Relaxed structures from a DFT study of Al substituting for Hf at the (100) twin boundary in monoclinic HfO2

They can include metastable forms and reference structures, such as a clean host or a free molecule. Learned potentials proposed many of the starting structures, and made any amorphous part.

A periodic cell (1 Al, 95 Hf and 192 O atoms, charge -1), relaxed in r2SCAN:
288
Lattice="10.3634 5.2949 0 0 10.5898 0 0 0 30.2967" pbc="T T T"
O 1.344 1.316 0.269
O 1.314 3.963 0.269
O 6.497 3.963 0.268
O 1.343 6.611 0.269
O 6.526 6.611 0.268
O 1.314 9.258 0.269
O 6.497 9.257 0.268
O 6.525 11.906 0.269
Hf 2.839 2.666 1.141
Hf 5.005 5.314 1.145
Hf 10.185 5.314 1.145
Hf 2.838 7.96 1.146
Hf 8.022 7.961 1.142
Hf 5.003 10.607 1.143
Hf 10.184 10.61 1.144
Hf 8.02 13.257 1.144
O 3.503 4.378 2.191
O 4.343 7.025 2.191
O 9.523 7.024 2.194
O 3.501 9.673 2.19
O 8.687 9.671 2.191
O 4.342 12.322 2.189
O 9.52 12.32 2.194
O 8.688 14.967 2.196
O 1.755 2.622 2.877
O 0.908 5.27 2.877
O 6.095 5.265 2.878
O 1.751 7.915 2.879
O 6.938 7.915 2.873
O 0.912 10.563 2.878
O 6.094 10.562 2.873
O 6.936 13.213 2.877
Hf 0.257 1.716 3.939
Hf 2.41 4.37 3.935
Hf 7.598 4.364 3.946
Hf 0.246 7.016 3.945
Hf 5.443 7.012 3.939
Hf 2.413 9.659 3.942
Hf 7.597 9.659 3.94
Hf 5.436 12.309 3.934
O 3.958 3.003 4.799
O 3.891 5.645 4.798
O 9.079 5.644 4.809
O 3.965 8.292 4.779
O 9.148 8.291 4.798
O 3.89 10.946 4.788
O 9.072 10.937 4.803
O 9.137 13.589 4.807
O 1.299 3.145 5.316
O 1.375 5.792 5.313
O 6.564 5.788 5.318
O 1.29 8.44 5.319
O 6.481 8.435 5.311
O 1.379 11.084 5.32
O 6.559 11.09 5.302
O 6.471 13.732 5.317
Hf 2.853 1.78 6.196
Hf 4.998 4.423 6.2
Hf 2.85 7.077 6.196
Hf 8.05 7.065 6.213
Hf 5.011 9.724 6.194
Hf 10.193 9.718 6.206
Hf 8.017 12.366 6.216
Hf 10.189 15.024 6.225
O 4.353 6.169 7.234
O 3.49 8.823 7.196
O 8.697 8.812 7.235
O 4.357 11.472 7.22
O 9.541 11.47 7.233
O 8.677 14.118 7.239
O 3.516 3.506 7.256
O 9.55 6.17 7.256
O 1.748 1.78 7.923
O 0.924 4.417 7.94
O 6.099 4.424 7.925
O 1.766 7.07 7.927
O 6.938 7.066 7.931
O 6.146 9.737 7.881
O 6.93 12.368 7.941
O 0.916 9.715 7.965
Hf 0.316 0.868 9.039
Hf 2.414 3.473 9.012
Hf 0.271 6.175 8.973
Hf 5.441 6.154 8.986
Hf 2.449 8.838 8.992
Hf 7.585 8.827 8.974
Hf 5.378 11.442 9.015
Hf 7.587 14.105 8.984
O 4.051 9.935 9.646
O 3.899 4.739 9.844
O 9.101 4.808 9.845
O 9.15 7.455 9.848
O 9.077 10.105 9.833
O 9.141 12.752 9.836
O 3.863 2.028 9.935
O 3.935 7.379 9.854
O 6.455 7.604 10.346
O 1.294 2.297 10.422
O 1.371 4.947 10.369
O 6.566 4.944 10.363
O 1.288 7.613 10.364
O 6.575 10.247 10.36
O 1.543 10.321 10.398
O 6.439 12.894 10.355
Hf 4.951 3.522 11.242
Hf 2.836 6.213 11.238
Hf 8.015 6.246 11.218
Hf 4.939 8.902 11.188
Hf 10.173 8.881 11.226
Hf 8.027 11.537 11.209
Hf 10.205 14.197 11.225
Al 2.741 11.694 11.392
O 4.214 10.68 12.161
O 3.44 2.677 12.284
O 4.322 5.31 12.28
O 9.519 5.36 12.269
O 3.484 7.967 12.277
O 8.646 8.01 12.269
O 9.511 10.649 12.275
O 8.68 13.304 12.262
O 1.728 0.97 12.94
O 6.053 8.93 12.935
O 6.901 11.558 12.933
O 0.874 3.604 12.982
O 6.069 3.587 12.969
O 1.726 6.243 12.97
O 6.902 6.256 12.955
O 0.898 8.897 12.973
Hf 5.341 10.637 13.895
Hf 2.38 2.666 14.013
Hf 0.225 5.32 14.016
Hf 5.412 5.312 14.007
Hf 2.397 7.965 14.006
Hf 7.554 7.984 13.997
Hf 0.253 10.632 13.992
Hf 7.581 13.263 13.999
O 3.886 4.021 14.882
O 3.922 6.669 14.877
O 9.095 6.682 14.871
O 3.878 9.322 14.862
O 9.053 9.323 14.873
O 3.904 11.964 14.877
O 9.094 11.967 14.874
O 9.069 14.617 14.873
O 1.321 1.379 15.418
O 1.285 4.032 15.431
O 6.481 4.032 15.415
O 1.328 6.677 15.421
O 6.509 6.681 15.413
O 1.295 9.325 15.422
O 6.457 9.332 15.392
O 6.496 11.976 15.39
Hf 7.973 10.619 16.249
Hf 4.988 2.667 16.262
Hf 2.823 5.321 16.272
Hf 8.007 5.326 16.259
Hf 4.99 7.98 16.259
Hf 10.155 7.974 16.267
Hf 2.821 10.615 16.265
Hf 10.164 13.267 16.265
O 3.487 3.606 17.334
O 4.321 6.258 17.331
O 9.501 6.257 17.332
O 3.487 8.903 17.327
O 8.655 8.903 17.325
O 9.492 11.548 17.325
O 4.317 11.552 17.333
O 8.67 14.202 17.331
O 0.878 2.72 18.023
O 1.744 5.366 18.024
O 6.925 5.366 18.018
O 0.88 8.013 18.02
O 6.062 8.015 18.018
O 1.743 10.659 18.021
O 6.916 10.659 18.016
O 6.068 13.306 18.016
Hf 0.235 0.966 19.059
Hf 2.391 3.611 19.06
Hf 0.228 6.26 19.051
Hf 5.417 6.261 19.055
Hf 2.391 8.906 19.059
Hf 7.572 8.909 19.058
Hf 5.415 11.556 19.06
Hf 7.574 14.205 19.057
O 3.864 2.328 19.94
O 3.947 4.975 19.938
O 9.129 4.975 19.938
O 3.863 7.623 19.938
O 9.045 7.624 19.938
O 3.946 10.269 19.937
O 9.125 10.27 19.936
O 9.045 12.918 19.938
O 1.353 2.182 20.457
O 1.275 4.831 20.458
O 6.46 4.832 20.456
O 1.351 7.477 20.454
O 6.534 7.479 20.455
O 1.278 10.125 20.458
O 6.458 10.128 20.457
O 6.534 12.774 20.456
Hf 4.986 3.547 21.322
Hf 2.826 6.193 21.319
Hf 8.01 6.194 21.32
Hf 4.986 8.84 21.321
Hf 10.167 8.841 21.322
Hf 2.828 11.488 21.322
Hf 8.009 11.489 21.321
Hf 10.168 14.135 21.321
O 3.477 4.44 22.368
O 8.66 4.44 22.368
O 4.337 7.087 22.368
O 9.52 7.087 22.369
O 3.479 9.735 22.369
O 8.66 9.736 22.368
O 4.338 12.382 22.369
O 9.52 12.382 22.369
O 1.75 0.907 23.072
O 0.886 3.555 23.071
O 6.068 3.556 23.071
O 1.75 6.202 23.071
O 6.932 6.202 23.071
O 0.887 8.85 23.071
O 6.069 8.85 23.07
O 6.932 11.498 23.071
Hf 0.241 1.802 24.111
Hf 2.398 4.449 24.111
Hf 7.58 4.449 24.112
Hf 0.241 7.096 24.111
Hf 5.422 7.096 24.11
Hf 2.398 9.743 24.112
Hf 7.58 9.744 24.112
Hf 5.423 12.392 24.111
O 3.873 3.164 24.985
O 3.951 5.811 24.983
O 9.133 5.811 24.983
O 3.873 8.459 24.984
O 9.054 8.459 24.984
O 3.951 11.105 24.983
O 9.133 11.105 24.983
O 9.055 13.754 24.985
O 1.361 3.018 25.502
O 1.282 5.667 25.503
O 6.464 5.667 25.503
O 1.361 8.313 25.502
O 6.543 8.314 25.501
O 1.282 10.962 25.503
O 6.464 10.962 25.503
O 6.543 13.609 25.502
Hf 2.835 1.734 26.375
Hf 4.993 4.381 26.375
Hf 2.835 7.029 26.375
Hf 8.016 7.029 26.374
Hf 4.993 9.676 26.375
Hf 10.175 9.676 26.376
Hf 8.017 12.324 26.374
Hf 10.175 14.971 26.376
O 4.343 2.63 27.421
O 3.488 5.278 27.421
O 8.67 5.279 27.421
O 4.343 7.925 27.421
O 9.524 7.925 27.421
O 3.488 10.573 27.421
O 8.67 10.574 27.421
O 9.524 13.22 27.422
O 1.743 1.738 28.11
O 0.909 4.386 28.109
O 6.09 4.386 28.109
O 1.743 7.033 28.11
O 6.925 7.033 28.109
O 0.908 9.681 28.109
O 6.09 9.681 28.109
O 6.925 12.328 28.109
Hf 0.244 2.67 29.169
Hf 2.41 5.317 29.171
Hf 7.591 5.317 29.17
Hf 0.244 7.965 29.17
Hf 5.425 7.964 29.17
Hf 2.41 10.611 29.171
Hf 7.591 10.612 29.17
Hf 5.426 13.259 29.169
O 3.904 3.965 30.029
O 3.934 6.612 30.029
O 9.117 6.612 30.03
O 3.904 9.259 30.028
O 9.086 9.261 30.028
O 3.934 11.907 30.027
O 9.116 11.908 30.03
O 9.086 14.556 30.03

A periodic cell (1 Al, 95 Hf and 192 O atoms, charge -1), relaxed in r2SCAN:
288
Lattice="10.3634 5.2949 0 0 10.5898 0 0 0 30.2967" pbc="T T T"
O 1.312 1.325 0.304
O 1.283 3.973 0.305
O 6.465 3.973 0.305
O 1.312 6.62 0.304
O 6.493 6.62 0.304
O 1.283 9.268 0.304
O 6.465 9.268 0.304
O 6.493 11.915 0.304
Hf 2.805 2.676 1.173
Hf 4.97 5.323 1.171
Hf 10.151 5.324 1.171
Hf 2.805 7.971 1.171
Hf 7.987 7.971 1.172
Hf 4.97 10.618 1.171
Hf 10.151 10.618 1.171
Hf 7.987 13.266 1.171
O 3.47 4.385 2.229
O 4.302 7.032 2.228
O 9.485 7.032 2.228
O 3.47 9.68 2.228
O 8.652 9.679 2.228
O 4.303 12.327 2.228
O 9.485 12.326 2.228
O 8.651 14.975 2.227
O 1.718 2.626 2.912
O 0.873 5.274 2.911
O 6.053 5.276 2.912
O 1.718 7.922 2.911
O 6.899 7.922 2.911
O 0.871 10.57 2.911
O 6.054 10.57 2.911
O 6.9 13.217 2.911
Hf 0.213 1.724 3.97
Hf 2.373 4.37 3.969
Hf 7.554 4.372 3.967
Hf 0.216 7.017 3.968
Hf 5.396 7.02 3.969
Hf 2.371 9.666 3.966
Hf 7.554 9.665 3.968
Hf 5.398 12.314 3.967
O 3.923 3.006 4.833
O 3.846 5.655 4.835
O 9.027 5.652 4.832
O 3.918 8.301 4.836
O 9.1 8.298 4.837
O 3.847 10.948 4.832
O 9.029 10.947 4.833
O 9.104 13.594 4.832
O 1.252 3.146 5.35
O 1.332 5.792 5.352
O 6.512 5.794 5.353
O 1.253 8.44 5.35
O 6.432 8.442 5.351
O 1.333 11.087 5.35
O 6.514 11.088 5.351
O 6.436 13.737 5.351
Hf 2.809 1.78 6.231
Hf 4.963 4.43 6.234
Hf 2.804 7.077 6.231
Hf 7.98 7.077 6.239
Hf 4.956 9.726 6.233
Hf 10.14 9.721 6.234
Hf 7.987 12.371 6.231
Hf 10.142 15.016 6.23
O 3.449 3.532 7.264
O 4.306 6.175 7.273
O 9.495 6.176 7.263
O 3.454 8.82 7.276
O 8.625 8.827 7.268
O 4.316 11.473 7.269
O 9.497 11.473 7.265
O 8.629 14.121 7.265
O 1.72 1.762 7.959
O 0.862 4.41 7.97
O 6.037 4.41 7.975
O 1.713 7.061 7.968
O 6.885 7.059 7.97
O 0.864 9.7 7.966
O 6.045 9.711 7.965
O 6.901 12.354 7.965
Hf 0.218 0.858 9.011
Hf 2.377 3.515 9.019
Hf 0.21 6.164 9.022
Hf 5.366 6.16 9.037
Hf 2.372 8.793 9.032
Hf 7.534 8.809 9.022
Hf 5.405 11.454 9.032
Hf 7.55 14.099 9.023
O 3.922 2.144 9.871
O 3.834 4.793 9.896
O 9.026 4.795 9.875
O 3.886 7.425 9.913
O 9.095 7.44 9.856
O 3.848 10.08 9.88
O 9.022 10.095 9.869
O 9.1 12.737 9.88
O 1.25 2.281 10.382
O 1.321 4.933 10.402
O 6.511 4.943 10.4
O 1.238 7.577 10.417
O 6.409 7.586 10.396
O 1.339 10.228 10.397
O 6.517 10.228 10.41
O 6.434 12.879 10.4
Hf 10.132 8.861 11.23
Hf 4.974 3.582 11.278
Hf 7.981 6.23 11.267
Hf 4.929 8.852 11.294
Hf 2.807 11.521 11.271
Hf 8.019 11.502 11.311
Hf 10.142 14.171 11.285
Hf 2.739 6.203 11.379
O 3.456 2.694 12.295
O 4.309 5.334 12.324
O 9.506 5.359 12.296
O 3.405 7.95 12.341
O 8.604 8 12.271
O 4.313 10.624 12.309
O 9.521 10.599 12.331
O 8.632 13.283 12.309
O 1.741 0.936 13.007
O 0.853 3.516 12.956
O 6.064 3.586 13.007
O 6.91 6.241 13.005
O 0.861 8.89 13.015
O 6.032 8.866 13.009
O 6.908 11.519 13.018
O 1.611 6.143 13.149
Al 0.206 5.006 13.819
Hf 2.39 2.702 14.045
Hf 7.58 7.992 14.046
Hf 5.416 5.318 14.063
Hf 2.315 7.93 14.111
Hf 0.221 10.645 14.05
Hf 5.396 10.611 14.062
Hf 7.593 13.258 14.082
O 9.117 9.394 14.814
O 3.879 4.021 14.905
O 3.948 6.667 14.885
O 9.11 6.723 14.896
O 3.868 9.314 14.925
O 3.911 11.969 14.903
O 9.049 14.663 14.907
O 9.093 12.034 14.963
O 1.248 4.141 15.338
O 6.495 9.338 15.437
O 1.264 9.4 15.449
O 1.337 1.446 15.453
O 6.47 4.04 15.466
O 6.522 6.694 15.455
O 6.491 11.98 15.453
O 1.472 6.857 15.679
Hf 4.97 2.693 16.307
Hf 2.776 5.361 16.272
Hf 8.01 5.353 16.313
Hf 4.971 7.975 16.297
Hf 10.184 8.042 16.266
Hf 2.816 10.634 16.305
Hf 8.052 10.665 16.252
Hf 10.169 13.269 16.305
O 3.452 3.609 17.35
O 9.508 6.297 17.344
O 8.665 8.931 17.313
O 4.318 6.269 17.356
O 3.48 8.926 17.376
O 4.323 11.563 17.362
O 9.503 11.572 17.396
O 8.661 14.231 17.374
O 0.866 2.765 18.042
O 6.059 8.036 18.046
O 6.938 10.692 18.037
O 1.748 5.393 18.073
O 6.926 5.395 18.062
O 0.839 8.07 18.117
O 1.747 10.699 18.061
O 6.049 13.339 18.061
Hf 0.224 0.999 19.076
Hf 2.387 3.638 19.085
Hf 0.238 6.289 19.105
Hf 5.405 6.282 19.085
Hf 2.381 8.932 19.098
Hf 7.572 8.941 19.06
Hf 5.426 11.57 19.082
Hf 7.57 14.226 19.092
O 3.857 2.347 19.972
O 3.942 4.993 19.973
O 9.122 5.004 19.969
O 3.856 7.642 19.972
O 9.036 7.652 19.959
O 3.948 10.293 19.976
O 9.125 10.292 19.974
O 9.033 12.942 19.989
O 1.341 2.209 20.48
O 1.273 4.854 20.506
O 6.451 4.852 20.494
O 1.351 7.504 20.523
O 6.525 7.503 20.484
O 6.46 10.142 20.478
O 1.27 10.155 20.496
O 6.524 12.79 20.494
Hf 4.976 3.563 21.348
Hf 7.997 6.219 21.344
Hf 4.981 8.861 21.346
Hf 10.157 8.864 21.346
Hf 2.819 11.511 21.344
Hf 2.82 6.213 21.356
Hf 8.002 11.509 21.352
Hf 10.16 14.162 21.352
O 3.471 4.459 22.407
O 8.649 4.464 22.401
O 4.33 7.109 22.402
O 9.507 7.109 22.396
O 3.468 9.754 22.401
O 8.651 9.756 22.405
O 4.324 12.402 22.405
O 9.507 12.404 22.409
O 1.74 0.93 23.104
O 0.871 3.575 23.106
O 6.054 3.573 23.106
O 1.744 6.225 23.115
O 6.922 6.225 23.105
O 0.867 8.874 23.113
O 6.055 8.871 23.105
O 6.919 11.516 23.106
Hf 0.226 1.819 24.136
Hf 2.382 4.466 24.14
Hf 7.565 4.468 24.136
Hf 0.226 7.115 24.142
Hf 5.408 7.115 24.14
Hf 2.385 9.763 24.137
Hf 7.565 9.762 24.139
Hf 5.407 12.409 24.14
O 3.853 3.18 25.02
O 3.936 5.828 25.021
O 9.117 5.829 25.018
O 3.854 8.475 25.018
O 9.035 8.475 25.018
O 3.935 11.123 25.02
O 9.117 11.123 25.021
O 9.034 13.771 25.02
O 1.34 3.035 25.538
O 1.265 5.681 25.541
O 6.447 5.683 25.537
O 1.342 8.331 25.541
O 6.523 8.331 25.538
O 1.265 10.978 25.536
O 6.446 10.978 25.538
O 6.522 13.626 25.539
Hf 2.812 1.75 26.403
Hf 4.973 4.398 26.402
Hf 2.813 7.045 26.403
Hf 7.995 7.045 26.402
Hf 4.972 9.693 26.402
Hf 10.154 9.692 26.403
Hf 7.994 12.341 26.404
Hf 10.155 14.988 26.401
O 4.317 2.646 27.456
O 3.466 5.293 27.456
O 8.648 5.293 27.455
O 4.318 7.941 27.455
O 9.499 7.941 27.456
O 3.465 10.588 27.456
O 8.647 10.588 27.456
O 9.5 13.236 27.455
O 1.72 1.753 28.145
O 0.88 4.4 28.146
O 6.062 4.4 28.145
O 1.721 7.049 28.146
O 6.902 7.048 28.145
O 0.88 9.696 28.145
O 6.062 9.695 28.145
O 6.902 12.344 28.146
Hf 0.216 2.682 29.198
Hf 2.382 5.329 29.197
Hf 7.564 5.33 29.197
Hf 0.216 7.977 29.197
Hf 5.398 7.977 29.198
Hf 2.382 10.625 29.197
Hf 7.564 10.624 29.197
Hf 5.397 13.272 29.198
O 3.873 3.977 30.066
O 3.905 6.625 30.065
O 9.086 6.625 30.065
O 3.873 9.272 30.064
O 9.055 9.272 30.065
O 3.904 11.92 30.065
O 9.086 11.92 30.064
O 9.055 14.567 30.064

A periodic cell (96 Hf and 192 O atoms), relaxed in r2SCAN:
288
Lattice="10.3634 5.2949 0 0 10.5898 0 0 0 30.2967" pbc="T T T"
O 1.317 1.331 0.307
O 1.286 3.979 0.307
O 6.468 3.979 0.307
O 1.317 6.626 0.307
O 6.498 6.626 0.307
O 1.286 9.274 0.307
O 6.468 9.274 0.307
O 6.498 11.921 0.307
Hf 2.81 2.682 1.169
Hf 4.974 5.33 1.169
Hf 10.156 5.33 1.169
Hf 2.81 7.977 1.169
Hf 7.992 7.977 1.169
Hf 4.974 10.625 1.169
Hf 10.156 10.625 1.169
Hf 7.992 13.272 1.169
O 3.472 4.399 2.224
O 4.312 7.046 2.224
O 9.493 7.046 2.224
O 3.473 9.693 2.224
O 8.654 9.694 2.224
O 4.312 12.341 2.224
O 9.493 12.341 2.224
O 8.654 14.988 2.224
O 1.729 2.64 2.913
O 0.873 5.287 2.913
O 6.055 5.287 2.913
O 1.729 7.935 2.913
O 6.911 7.934 2.913
O 0.873 10.582 2.913
O 6.055 10.582 2.913
O 6.911 13.229 2.913
Hf 0.223 1.743 3.961
Hf 2.38 4.39 3.96
Hf 7.561 4.39 3.961
Hf 0.223 7.037 3.96
Hf 5.404 7.038 3.96
Hf 2.38 9.685 3.96
Hf 7.561 9.685 3.961
Hf 5.404 12.332 3.961
O 3.932 3.027 4.829
O 3.853 5.675 4.829
O 9.034 5.675 4.829
O 3.931 8.322 4.829
O 9.113 8.322 4.829
O 3.853 10.97 4.829
O 9.034 10.97 4.829
O 9.113 13.617 4.829
O 1.262 3.168 5.35
O 1.34 5.816 5.35
O 6.522 5.816 5.35
O 1.262 8.463 5.35
O 6.444 8.463 5.35
O 1.34 11.111 5.35
O 6.522 11.111 5.35
O 6.444 13.758 5.35
Hf 2.814 1.806 6.218
Hf 4.97 4.454 6.218
Hf 2.814 7.101 6.218
Hf 7.996 7.101 6.218
Hf 4.97 9.749 6.218
Hf 10.152 9.749 6.218
Hf 7.996 12.396 6.218
Hf 10.152 15.043 6.218
O 3.459 3.56 7.259
O 4.325 6.208 7.259
O 9.507 6.208 7.26
O 3.459 8.855 7.26
O 8.641 8.855 7.26
O 4.325 11.503 7.259
O 9.507 11.503 7.26
O 8.641 14.15 7.26
O 1.734 1.793 7.964
O 0.868 4.44 7.964
O 6.05 4.44 7.964
O 1.734 7.088 7.964
O 6.916 7.088 7.963
O 0.868 9.735 7.964
O 6.05 9.735 7.964
O 6.916 12.383 7.964
Hf 0.223 0.899 9.005
Hf 2.379 3.547 9.005
Hf 0.223 6.194 9.005
Hf 5.405 6.195 9.005
Hf 2.379 8.842 9.005
Hf 7.561 8.842 9.005
Hf 5.405 11.489 9.005
Hf 7.561 14.137 9.005
O 3.931 2.185 9.873
O 3.853 4.833 9.873
O 9.034 4.833 9.873
O 3.931 7.48 9.874
O 9.113 7.48 9.873
O 3.853 10.128 9.873
O 9.034 10.128 9.874
O 9.113 12.775 9.873
O 1.262 2.326 10.394
O 1.34 4.973 10.394
O 6.522 4.974 10.394
O 1.262 7.621 10.394
O 6.444 7.621 10.394
O 1.34 10.268 10.394
O 6.522 10.269 10.394
O 6.443 12.916 10.394
Hf 4.97 3.611 11.262
Hf 2.814 6.258 11.262
Hf 7.995 6.259 11.262
Hf 4.97 8.906 11.263
Hf 10.152 8.906 11.262
Hf 2.814 11.554 11.262
Hf 7.995 11.554 11.262
Hf 10.152 14.201 11.262
O 3.464 2.715 12.309
O 4.321 5.363 12.309
O 9.502 5.362 12.309
O 3.463 8.01 12.31
O 8.645 8.01 12.309
O 4.321 10.657 12.31
O 9.502 10.658 12.31
O 8.645 13.305 12.309
O 1.721 0.955 12.999
O 0.88 3.602 12.999
O 6.062 3.602 12.999
O 1.722 6.25 12.999
O 6.904 6.249 12.999
O 0.881 8.897 12.999
O 6.063 8.897 12.999
O 6.903 11.544 12.999
Hf 2.383 2.672 14.053
Hf 0.219 5.319 14.053
Hf 5.401 5.319 14.054
Hf 2.383 7.967 14.053
Hf 7.565 7.966 14.053
Hf 0.219 10.614 14.053
Hf 5.401 10.614 14.054
Hf 7.565 13.261 14.053
O 3.877 4.023 14.916
O 3.907 6.67 14.916
O 9.089 6.671 14.916
O 3.877 9.318 14.916
O 9.058 9.318 14.916
O 3.907 11.965 14.916
O 9.089 11.965 14.916
O 9.059 14.613 14.916
O 1.316 1.375 15.455
O 1.286 4.023 15.455
O 6.468 4.023 15.455
O 1.316 6.67 15.455
O 6.498 6.67 15.455
O 1.286 9.318 15.455
O 6.468 9.318 15.455
O 6.498 11.965 15.455
Hf 4.974 2.672 16.317
Hf 2.81 5.319 16.317
Hf 7.992 5.319 16.317
Hf 4.974 7.967 16.317
Hf 10.156 7.967 16.317
Hf 2.81 10.614 16.317
Hf 7.992 10.614 16.317
Hf 10.156 13.262 16.317
O 3.472 3.603 17.372
O 4.311 6.25 17.372
O 9.494 6.25 17.372
O 3.472 8.898 17.372
O 8.654 8.898 17.372
O 4.312 11.545 17.372
O 9.494 11.545 17.372
O 8.654 14.192 17.372
O 0.874 2.714 18.061
O 1.729 5.362 18.061
O 6.911 5.361 18.061
O 0.873 8.01 18.061
O 6.055 8.009 18.061
O 1.729 10.657 18.061
O 6.911 10.656 18.061
O 6.055 13.304 18.061
Hf 0.223 0.964 19.109
Hf 2.38 3.611 19.108
Hf 0.223 6.259 19.108
Hf 5.404 6.258 19.108
Hf 2.38 8.906 19.108
Hf 7.561 8.906 19.108
Hf 5.405 11.553 19.108
Hf 7.561 14.201 19.108
O 3.853 2.326 19.977
O 3.932 4.974 19.977
O 9.113 4.974 19.977
O 3.853 7.621 19.977
O 9.035 7.621 19.977
O 3.932 10.269 19.977
O 9.113 10.269 19.977
O 9.034 12.916 19.977
O 1.34 2.185 20.497
O 1.262 4.833 20.498
O 6.444 4.833 20.497
O 1.341 7.481 20.498
O 6.522 7.48 20.497
O 1.262 10.128 20.497
O 6.444 10.128 20.497
O 6.522 12.775 20.497
Hf 4.97 3.547 21.366
Hf 2.814 6.195 21.366
Hf 7.996 6.195 21.366
Hf 4.97 8.842 21.366
Hf 10.152 8.842 21.366
Hf 2.814 11.49 21.366
Hf 7.996 11.49 21.366
Hf 10.152 14.137 21.366
O 3.459 4.441 22.407
O 8.641 4.44 22.407
O 4.325 7.088 22.407
O 9.507 7.088 22.407
O 3.459 9.736 22.407
O 8.641 9.736 22.407
O 4.325 12.383 22.407
O 9.507 12.383 22.407
O 1.734 0.913 23.111
O 0.868 3.561 23.111
O 6.05 3.561 23.111
O 1.734 6.208 23.111
O 6.916 6.208 23.111
O 0.868 8.856 23.111
O 6.05 8.856 23.111
O 6.916 11.503 23.112
Hf 0.223 1.807 24.153
Hf 2.379 4.454 24.153
Hf 7.561 4.454 24.153
Hf 0.223 7.101 24.153
Hf 5.405 7.102 24.153
Hf 2.379 9.749 24.153
Hf 7.561 9.749 24.153
Hf 5.405 12.396 24.153
O 3.853 3.168 25.021
O 3.931 5.816 25.021
O 9.113 5.816 25.021
O 3.853 8.463 25.021
O 9.035 8.463 25.021
O 3.932 11.111 25.021
O 9.113 11.111 25.021
O 9.035 13.758 25.021
O 1.341 3.028 25.542
O 1.262 5.675 25.542
O 6.444 5.675 25.542
O 1.341 8.323 25.542
O 6.522 8.323 25.542
O 1.262 10.97 25.542
O 6.444 10.97 25.542
O 6.522 13.618 25.542
Hf 2.814 1.743 26.41
Hf 4.971 4.39 26.41
Hf 2.814 7.038 26.41
Hf 7.996 7.038 26.41
Hf 4.971 9.685 26.41
Hf 10.152 9.685 26.41
Hf 7.996 12.333 26.41
Hf 10.152 14.98 26.41
O 4.32 2.639 27.458
O 3.464 5.287 27.458
O 8.646 5.287 27.458
O 4.32 7.934 27.458
O 9.502 7.934 27.458
O 3.464 10.582 27.458
O 8.646 10.582 27.458
O 9.502 13.229 27.458
O 1.722 1.752 28.147
O 0.881 4.399 28.147
O 6.063 4.399 28.147
O 1.722 7.047 28.148
O 6.903 7.046 28.147
O 0.881 9.694 28.148
O 6.063 9.694 28.148
O 6.903 12.341 28.148
Hf 0.219 2.682 29.202
Hf 2.384 5.33 29.202
Hf 7.565 5.33 29.202
Hf 0.219 7.977 29.202
Hf 5.401 7.977 29.202
Hf 2.384 10.625 29.202
Hf 7.565 10.625 29.202
Hf 5.401 13.272 29.202
O 3.877 3.978 30.064
O 3.908 6.626 30.064
O 9.089 6.626 30.064
O 3.877 9.273 30.064
O 9.058 9.273 30.064
O 3.908 11.921 30.064
O 9.089 11.921 30.064
O 9.058 14.568 30.064
